Calculations on the gas-phase oxidative insertion of Ru(tmm)(CO)2 into SiHCl3 to form RuH(SiCl3)(tmm)(CO)2 (tmm: trimethylenemethane) with ωB97X-D3(BJ) (remark: a species has a lower, rearranged form; the bond is only partly broken in the product) yield a q(Ru) (Hirshfeld, product) of 0.28 e.